Computed values

1. Si-terminated CoSi$_{2}$(111) surface with one Si atom at 4.5 Å depth replaced by W: r2SCAN+rVV10 on rescaled rev-vdW-DF2 geometries (remark: the same calculation in rev-vdW-DF2 missed its lab check on pure metals; the thin clean slab is slightly more stable with its upper planes slid) W_Si defect formation energy with chemical potentials from solid W and solid Si 1.00 eV, segregation energy ΔE$_{seg}$ referenced to a like site 6.1 Å beneath the surface (negative values favour this site) 0.02 eV
2. one chlorine atom incorporated on the molybdenum sublattice of Mo$_{3}$Si at 0.6 Å below the silicon-terminated (110) face, Cl moves off-site on relaxation: r2SCAN+rVV10 on rescaled rev-vdW-DF2 geometries (remark: the same calculation in rev-vdW-DF2 missed its lab check on pure metals; metastable, as the impurity lies lower away from the site) substitution energy of Cl for Mo (Cl referenced to gas-phase HCl minus ½ H$_{2}$, Mo to solid Mo) 1.48 eV, segregation energy ΔE$_{seg}$ referenced to a like site 4.1 Å beneath the surface (negative values favour this site) -3.15 eV
3. substitutional Cl at a site 4.6 Å below the Ru(10-10) surface: r2SCAN+rVV10 on rescaled rev-vdW-DF2 geometries (remark: the same calculation in rev-vdW-DF2 missed its lab check on pure metals) substitution energy of Cl for Ru (Cl referenced to gas-phase HCl minus ½ H$_{2}$, Ru to solid Ru) 4.64 eV
4. one tantalum atom incorporated on the niobium sublattice of NbSi$_{2}$ at 0.7 Å below the silicon-terminated (10-12) face: r2SCAN+rVV10 on rescaled rev-vdW-DF2 geometries (remark: the same calculation in rev-vdW-DF2 missed its lab check on pure metals) Ta_Nb defect formation energy with chemical potentials from solid Ta and solid Nb 0.28 eV, segregation energy ΔE$_{seg}$ referenced to a like site 4.1 Å beneath the surface (negative values favour this site) 0.07 eV
5. O in place of one Ir atom 1.8 Å below the Ir(100) surface, O relaxes off the site: rev-vdW-DF2 (remark: this method missed its lab check on pure metals; the real surface reconstructs, unlike this one; metastable, as the impurity lies over 1 eV lower away from the site) substitution energy ΔE$_{sub}$ (O reservoir: H$_{2}$O gas minus H$_{2}$, Ir reservoir: solid Ir) 4.22 eV, segregation energy ΔE$_{seg}$ referenced to a like site 3.8 Å beneath the surface (negative values favour this site) -0.13 eV
6. O in place of one Ti atom 3.8 Å below the Si/Ti-terminated Ti5Si3(0001) surface, O relaxes off the site: BEEF-vdW on rescaled rev-vdW-DF2 geometries (remark: the same calculation in rev-vdW-DF2 missed its lab check on pure metals) substitution energy ΔE$_{sub}$ (O reservoir: H$_{2}$O gas minus H$_{2}$, Ti reservoir: solid Ti) 2.81 eV
7. Ni in place of one Al atom 2.2 Å below the Al/Rh-terminated RhAl(110) surface: rev-vdW-DF2 (remark: this method missed its lab check on pure metals) energy change on replacing one Al with Ni (solid Al and ferromagnetic solid Ni reservoirs) 2.28 eV, segregation energy ΔE$_{seg}$ referenced to a like site 4.3 Å beneath the surface (negative values favour this site) 0.09 eV
8. Si-terminated PtSi(011) surface with one Si atom at 3.1 Å depth replaced by Al, axes chosen so that b < a < c: r2SCAN+rVV10 on rescaled rev-vdW-DF2 geometries (remark: the same calculation in rev-vdW-DF2 missed its lab check on pure metals) Al_Si defect formation energy with chemical potentials from solid Al and solid Si -0.96 eV, segregation energy ΔE$_{seg}$ referenced to a like site 5.1 Å beneath the surface (negative values favour this site) -0.07 eV
9. Si-terminated (112) slab of tetragonal WSi$_{2}$ with W substituted at one Si site 4.4 Å below the surface: RPBE on rescaled rev-vdW-DF2 geometries (remark: the same calculation in rev-vdW-DF2 missed its lab check on pure metals) W_Si defect formation energy with chemical potentials from solid W and solid Si 2.26 eV
10. single B_Al defect in the first atomic layer of Al$_{3}$Sc(111) (Al/Sc termination), B moves off-site on relaxation: BEEF-vdW on rescaled rev-vdW-DF2 geometries (remark: the same calculation in rev-vdW-DF2 missed its lab check on pure metals) ΔE for host + BH$_{3}$(g) → host with B in place of one Al + 3/2 H$_{2}$(g) + Al(s) 0.88 eV, segregation energy ΔE$_{seg}$ referenced to a like site 4.9 Å beneath the surface (negative values favour this site) -0.34 eV
11. substitutional Ti at a site 4.6 Å below the W(100) surface: BEEF-vdW on rescaled rev-vdW-DF2 geometries (remark: the same calculation in rev-vdW-DF2 missed its lab check on pure metals) Ti_W defect formation energy with chemical potentials from solid Ti and solid W -0.43 eV
12. Ti in place of one Al atom 1.1 Å below the Al-terminated Al3Ta(110) surface: r2SCAN+rVV10 on rescaled rev-vdW-DF2 geometries (remark: the same calculation in rev-vdW-DF2 missed its lab check on pure metals) Ti_Al defect formation energy with chemical potentials from solid Ti and solid Al 0.37 eV, segregation energy ΔE$_{seg}$ referenced to a like site 4.0 Å beneath the surface (negative values favour this site) 0.05 eV
13. Cu substituted at the Ni position in non-crystalline Ni$_{55}$W$_{45}$, sample mean, one value per site: PBEsol on r2SCAN geometries (remark: not checked against measurements; a learned potential made the glass) site-substitution energy against elemental bulk Cu and Ni 0.56 eV
14. Ru/Si-terminated RuSi(110) (CsCl structure) with one Si atom at a depth of 2.1 Å replaced by Cl: BEEF-vdW on rescaled rev-vdW-DF2 geometries (remark: the same calculation in rev-vdW-DF2 missed its lab check on pure metals) substitution energy of Cl for Si (Cl referenced to gas-phase HCl minus ½ H$_{2}$, Si to solid Si) 4.76 eV, segregation energy ΔE$_{seg}$ referenced to a like site 4.2 Å beneath the surface (negative values favour this site) -0.33 eV
15. O in place of one Co atom 2.1 Å below the Al/Co-terminated CoAl(110) surface, O relaxes off the site: rev-vdW-DF2 (remark: this method missed its lab check on pure metals; metastable, as the impurity lies over 1 eV lower away from the site) substitutional formation energy (O from H$_{2}$O(g) − H$_{2}$(g), Co to ferromagnetic solid Co) 1.26 eV, segregation energy ΔE$_{seg}$ referenced to a like site 4.1 Å beneath the surface (negative values favour this site) -0.34 eV
16. one platinum atom replacing aluminum in the outermost plane of the aluminum-terminated (110) face of gamma-TiAl, reference cell for Miller indices: 4 atoms: r2SCAN+rVV10 on rescaled rev-vdW-DF2 geometries (remark: the same calculation in rev-vdW-DF2 missed its lab check on pure metals; the slab may have a lower magnetic state) Pt_Al defect formation energy with chemical potentials from solid Pt and solid Al -1.09 eV, segregation energy ΔE$_{seg}$ referenced to a like site 5.5 Å beneath the surface (negative values favour this site) 0.10 eV